[r2SCAN meta-GGA] SrNb6O16 (010) surface (Amm2, no. 38), Nb2O2 termination above O: occupied surface-state energy relative to the VBM = 0.18 eV, onset of empty surface states below the bulk CB edge = 0.45 eV, mean tensile surface stress (τ_11 + τ_22)/2 = 2.6 N/m
[HSE06 hybrid DFT] BiInO3 (111) surface (C2/c, no. 15), half a plane of O termination above Bi, from the bulk band edges: CBM depth below vacuum = 2.31 eV
[r2SCAN meta-GGA] Sr2Ti2O5 (001) surface (P4/mmm, no. 123), half a plane of Sr termination above 2 O: surface formation energy = 1.12 J m⁻²
[r2SCAN meta-GGA] ordered Sn0.25Ge0.5Si0.25 (001) surface (I-42d, no. 122), SnSi termination above 2 Ge, from the bulk band edges: ionization potential (IP) = 4.50 eV
[HSE06 hybrid DFT] Sc2O2(SeO3) (P21/c, no. 14), (100) face, O termination above Se, from the bulk band edges: ionization potential (IP) = 7.52 eV
[r2SCAN+rVV10] La2AlSb4 (100) surface (P-4m2, no. 115), LaAlSb2 termination above LaSb2 and, on the other side, LaSb2 termination above LaAlSb2: average surface energy of the two slab faces = 0.94 J m⁻², azimuthally averaged mean surface stress (tensile > 0) = 1.1 N/m
[r2SCAN with HSE06 band edges] Li2HfO3 (C2/c, no. 15), manganese incorporated on the hafnium sublattice (remark: further charges may be stable): zero-phonon transition energy for hole capture by the q = -1 defect = 3.23 eV, d_FC (hole capture, initial charge state -1) = 1.33 eV, mean phonon energy ħω for hole capture at q = -1 = 65 meV, Huang–Rhys factor S (lower bound, hole capture, q = -1) = 20.4, classical barrier for nonradiative hole capture in charge state -1 = 0.68 eV, emission peak energy for radiative hole capture in charge state -1 = 1.90 eV
[r2SCAN meta-GGA] MnFe3 (P63/mmc, no. 194), neutral vacancy on the iron sublattice, 6g (0.5, 0, 0), iron-rich growth: formation energy without structural relaxation = 1.73 eV, ΔM_net = -1.8 μB
[r2SCAN with HSE06 band edges] AgBi3O2(PO4)2 (P1, no. 1), antisite silver on the bismuth sublattice, 1a site (0.18, 0.59, 0.07), in equilibrium with the host's decomposition products (remark: further charges may be stable): ΔE_f(q = -2) with the Fermi energy at the VBM = 3.50 eV
[r2SCAN+rVV10] TiTeSe4 (C2/m, no. 12): shortest Ti–Se distance = 2.57 Å, shortest Te–Se distance = 2.75 Å
[r2SCAN+rVV10 with HSE06 band edges] Cu2CdSiTe2Se2 (Fmm2, no. 42), antisite selenium on the tellurium sublattice, under the most favorable growth conditions for the defect: formation energy (E_F = E_g/2) = -0.05 eV
[HSE06 hybrid DFT] AlN, pair made of silicon incorporated on the aluminum sublattice and calcium incorporated on the aluminum sublattice (remark: at or just beyond a band edge in HSE06): (0/2-) thermodynamic transition level above the valence band edge = 5.92 eV, (0/2-) thermodynamic transition level below the conduction band edge = -0.32 eV
[r2SCAN with HSE06 band edges] SrCu2O2 (I41/amd), Sr on Cu's site, in the growth that favours it most (remark: further charges may be stable): formation energy (E_F = E_g/2) = 2.04 eV
[r2SCAN meta-GGA] ZrMnP (100) surface (Pnma, no. 62), Zr termination above Mn: mean tensile surface stress (τ_11 + τ_22)/2 = 0.6 N/m
[r2SCAN with HSE06 band edges] Zn2OS (I-42d), Zn vacancy, in the growth that favours it most (remark: further charges may be stable): ΔE_f(q = +4) with the Fermi energy at the VBM = 0.27 eV, ΔE_f(q = +3) with the Fermi energy at the VBM = 1.00 eV, ΔE_f(q = +2) with the Fermi energy at the VBM = 1.10 eV, ΔE_f(q = +1) with the Fermi energy at the VBM = 2.60 eV, ΔE_f(q = 0) with the Fermi energy at the VBM = 2.56 eV, ΔE_f(q = -2) with the Fermi energy at the VBM = 5.44 eV
[HSE06 hybrid DFT] Sr2P2S6 (P21/c), (010) surface, ending in S over S, from the bulk band edges: ionization potential (IP) = 6.88 eV